With PBEsol against the same mixture, we obtain for Cu2MgO4 (Fd-3m) (compare: mixture) a PBEsol decomposition energy ΔE_decomp (compound minus competing-phase mixture) of 118 meV atom⁻¹.
Calculations on Ir2Si (Pnma) (compare: mixture) with PBEsol against the same mixture yield a PBEsol decomposition energy ΔE_decomp (compound minus competing-phase mixture) of 32 meV atom⁻¹.
Calculations on FeAl3 (P42/mnm) (compare: mixture) with PBEsol against the same mixture yield a PBEsol decomposition energy ΔE_decomp (compound minus competing-phase mixture) of -13 meV atom⁻¹.
With PBEsol against the same mixture, we obtain for Rb2PdC2 (P-3m1) (compare: mixture) a PBEsol decomposition energy ΔE_decomp (compound minus competing-phase mixture) of 106 meV atom⁻¹.
With PBEsol against the same mixture, we obtain for Na4SrSI4 (Pmmn) (compare: mixture) a PBEsol decomposition energy ΔE_decomp (compound minus competing-phase mixture) of 36 meV atom⁻¹.
Calculations on tetragonal RbCrF3 perovskite (I4/mcm) (compare: mixture) with PBEsol against the same mixture yield a PBEsol decomposition energy ΔE_decomp (compound minus competing-phase mixture) of 136 meV atom⁻¹.
Calculations on Ti2Ta3Si3 (P63/mcm) (compare: mixture) with PBEsol against the same mixture yield a PBEsol decomposition energy ΔE_decomp (compound minus competing-phase mixture) of 36 meV atom⁻¹.
Calculations on LiTl2LuF6 (Fm-3m) (compare: mixture) with PBEsol against the same mixture yield a PBEsol decomposition energy ΔE_decomp (compound minus competing-phase mixture) of 28 meV atom⁻¹.
With PBEsol against the same mixture, we obtain for Cr5As3 (Pnma) (compare: mixture) a PBEsol decomposition energy ΔE_decomp (compound minus competing-phase mixture) of 92 meV atom⁻¹.
With PBEsol against the same mixture, we obtain for HoNiSb2 (P4/nmm) (compare: mixture) a PBEsol decomposition energy ΔE_decomp (compound minus competing-phase mixture) of 6 meV atom⁻¹.
Calculations on Cs3Zn4Sb5O18 (P321) (compare: mixture) with PBEsol against the same mixture yield a PBEsol decomposition energy ΔE_decomp (compound minus competing-phase mixture) of 14 meV atom⁻¹.
With PBEsol against the same mixture, we obtain for Ca3HgTl (Pmc21) (compare: mixture) a PBEsol decomposition energy ΔE_decomp (compound minus competing-phase mixture) of 25 meV atom⁻¹.
Calculations on SrCu2GeSe4 (Ama2) (compare: mixture) with PBEsol against the same mixture yield a PBEsol decomposition energy ΔE_decomp (compound minus competing-phase mixture) of 5 meV atom⁻¹.
Calculations on CaNi3O6 (C2/m) (compare: mixture) with PBEsol against the same mixture yield a PBEsol decomposition energy ΔE_decomp (compound minus competing-phase mixture) of -2 meV atom⁻¹.
With PBEsol against the same mixture, we obtain for ZnPdF6 (R-3) (compare: mixture) a PBEsol decomposition energy ΔE_decomp (compound minus competing-phase mixture) of -71 meV atom⁻¹.
With PBEsol against the same mixture, we obtain for YPdAs (P-62m) (compare: mixture) a PBEsol decomposition energy ΔE_decomp (compound minus competing-phase mixture) of -40 meV atom⁻¹.